Simulation summary

Crystal; Symmetry; System; Method; Remark; Result
pristine Mo(110); -; "band of the rock of CH3 bonded to Si (mixed with the rock of CH3 bonded to Mo and Si; the higher in wavenumber of 2 such; one mode per cell) at the reacting site before the step Cl* + SiMe3* → SiMe3Cl (earlier: SiMe3Cl dissociates at its bond to Cl), simulation cell of 1.1 nm²"; DFT-PBEsol; not checked against measurements; infrared band strength per cell for out-of-plane polarisation 0.0 km/mol
MoSi2; I4/mmm; P trapped at a vacancy of Si; DFT-r2SCAN; not checked against measurements; "log₁₀(N_vac/N_host) for a trapped P fraction of 0.5 at T = 100 °C -105.4; log₁₀(N_vac/N_host) for a trapped P fraction of 0.5 at T = 400 °C -58.3; log₁₀(N_vac/N_host) for a trapped P fraction of 0.5 at T = 800 °C -36.5"
aluminium nitride; -; interstitial N (Nᵢ), total magnetic moment 1 μB for q = -2 and 0 μB for q = -3; HISS; "one charge is never the lowest (negative U); such values missed their lab check"; "vertical electron photoionization energy of the defect in charge state -3 3.52 eV; vertical emission energy for recombination of a valence band hole with the defect in charge state -3 3.10 eV; Franck-Condon photoionization energy for hole release from charge -2 6.61 eV"
tetragonal perovskite barium metatitanate; -; substitutional Na impurity at the Ti site (NaTi); r2SCAN with HSE06 band edges; "the perfect host is probably unstable at 0 K; the host's gap is unsure; the carriers probably lie mostly on the host's atoms"; "(1+/3-) charge transition level above the VBM 0.51 eV; (1+/3-) charge transition level below the CBM 2.80 eV"
(2×1)-reconstructed Si₀.₅Ge₀.₅(100) with each dimer atom capped by a single Cl; -; "Ga atom (in C4H10Ga; bonded to 2 C, and to 2 Cl of the surface) of reacted GaEt3 (split into C4H10ClGa (with Cl from the slab, on Cl) and C2H5 (on Ge)), at a coverage of 0.82/nm²"; HSE06 ΔSCF on r2SCAN+rVV10 geometries; "not checked against measurements; one random arrangement of the alloy; other products may be lower"; Ga 2p3/2 core-level shift (CLS) vs. gas-phase TEGa Ga bonded to 3 C 0.10 eV
tetragonal titanium monoaluminide; P4/mmm, tetragonal; freestanding (111) thin film (t = 1.85 nm), 8 atomic layers thick, transport along [11̄0] at 300 K, indices refer to the four-atom unit cell; DFT-r2SCAN; "not checked against measurements; a lower magnetic state may have been missed; magnetic here, unlike the bulk, perhaps spuriously; functionals differ widely on its moments"; "ballistic electrical conductance per unit width with a rigid -0.2 eV shift of the Fermi level 12.1 G₀/nm; ballistic electrical conductance per unit width with a rigid -0.1 eV shift of the Fermi level 10.7 G₀/nm; ballistic electrical conductance per unit width with a rigid +0.1 eV shift of the Fermi level 9.73 G₀/nm; ballistic electrical conductance per unit width with a rigid +0.2 eV shift of the Fermi level 10.3 G₀/nm"
SiCl₃CH₃(a) → SiCl₂CH₃(a) + Cl(a) on CoSi₂(110)-Co/Si; -; -; RPBE//rev-vdW-DF2; the reactant is unbound in this method, so this means little; activation energy from the adsorbed reactant 1.00 eV
SiH₃CH₃* → CH₃* + SiH₃* on Si/TaSi₂(101̄2) (Si-terminated substrate, 11.8 added Si/nm²); -; A = 1.53 nm²; optB88-vdW//rev-vdW-DF2; the same calculation in rev-vdW-DF2 missed its lab check on clean surfaces' barriers; "activation energy from the adsorbed reactant 1.69 eV; Ea of the reverse step, with the products adsorbed apart as the reference 2.77 eV; transition-state energy referenced to the vapor-phase reactant 1.21 eV"
diamond(100)-(2×1):H, one H per dimer carbon atom; -; etch step (*C)2(*CH)CH + HCl(g) → (*C)(*CH)CHCl + *CH (HCl breaking the C-C back bond), in-plane cell area of 1.01 nm²; transition-state theory on r2SCAN+rVV10; this method missed its lab check on barriers; "log10 of the elementary-step rate per free surface site in s⁻¹ from the gas at p = 1 Torr and T = 25 °C -63.1; log10 of the elementary-step rate per free surface site in s⁻¹ from the gas at p = 1 Torr and T = 250 °C -34.9; log10 of the elementary-step rate per free surface site in s⁻¹ from the gas at p = 1 Torr and T = 600 °C -19.9; log₁₀[k(25 °C)/s⁻¹] for reaction from the adsorbed complex -57.0; log₁₀[k(250 °C)/s⁻¹] for reaction from the adsorbed complex -28.1"
aqueous oxidation of the Si-B bond of SiF3-BH3⁻ (a cluster model of boron-doped silicon) by peracetic acid; -; 1 M etchant, +3 explicit H2O, multi-step oxidation; LC-ωPBE-D3(BJ)/SMD//B3LYP-D4; this method missed its lab check; "ΔG(separated reactants → reactant complex) at 25 °C 28.7 kJ/mol; Gibbs free energy of the intermediate (adduct) relative to the separated reactants at 25 °C 98.0 kJ/mol; free energy of the second transition state (formation of the B-O bond, cleavage of the Si-B and O-O bonds and hydrogen transfer) with respect to the isolated reactants at 25 °C 131.0 kJ/mol; ΔGPC relative to isolated reactants (T = 25 °C) -425.4 kJ/mol"
amorphous Ga-Zn oxide (Ga:Zn = 1:2); -; "Zn atom (bonded to 4 O; 3.92 Å from the defect) at an O vacancy holding one H (charge -1; as H on metal; the missing O was bonded to 4 Zn; nearest metals Zn at 1.7 Å, Zn at 2.0 Å, Zn at 2.3 Å, Zn at 2.7 Å and Zn at 3.3 Å)"; HSE06 on r2SCAN geometries; "such values missed their lab check; a learned potential made the glass; it may ionize in a larger cell; metals trap two of the electrons, and in HSE06 such forms are almost never as stable as charge +1; includes a lasting rearrangement of the glass"; ⁶⁷Zn quadrupolar coupling constant C_Q -17.1 MHz
gaseous BiCl2; -; name: bismuth dichloride; G0W0@ωB97X-D3(BJ)//ωB97X-D3(BJ); not checked against measurements; "negative of the energy of occupied level 7 relative to vacuum, counted from the highest, degenerate levels grouped 18.6 eV; negative of the energy of occupied level 8 relative to vacuum, counted from the highest, degenerate levels grouped 19.4 eV; negative of the energy of occupied level 9 relative to vacuum, counted from the highest, degenerate levels grouped 24.4 eV; negative of the energy of occupied level 10 relative to vacuum, counted from the highest, degenerate levels grouped 25.1 eV"
hydroxylated MgO(111) with 13.1 bridging OH groups per nm²; -; band of the antisymmetric deformation of CH3 bonded to N (12 modes per cell) at the reacting site after the step O-H* + Hf(NMe2)4 → O-Hf(NMe2)3* + HNMe2, simulation cell of 0.9 nm²; r2SCAN+rVV10; "such values missed their lab check in r2SCAN+rVV10; the product may have lower forms"; "harmonic freq. (intensity-weighted avg.) 1477 cm-1; harmonic vibrational frequency upon H-to-D isotopic substitution 1064 cm-1"
Aurivillius-phase SrBi2Ta2O9; Cmc21; Ba on Sr's site, in the growth that favours it most, with chemical potentials relative to the elements of -5.74 eV for Ba and -6.1 eV for Sr; r2SCAN with HSE06 band edges; not checked against measurements; "defect formation energy at the valence band maximum (q = 0) 0.14 eV; formation energy ΔEf with the Fermi level at the center of the bandgap 0.14 eV"
amorphous InZnO_x (In/Zn = 1/3); -; O atom (bonded to 4 Zn at 1.94 to 2.05 Å), quenched sample no. 7, free of defects; HSE06 on r2SCAN geometries; "such values missed their lab check; a learned potential made the glass"; C_Q (e²qQ/h) of ¹⁷O 2.18 MHz
clean GaN(101̄0) surface with an adsorbed Re_3 cluster; -; most stable configuration found, no reaction with the surface; rev-vdW-DF2; "the same calculation in r2SCAN+rVV10 missed its lab check; rests on an intact structure that is metastable against reacting with the surface"; "energy per atom to break the cluster up completely into isolated adatoms on the surface 1.27 eV; binding energy of one atom to the rest of the adsorbed cluster, relative to an isolated adatom (positive if bound) 1.63 eV"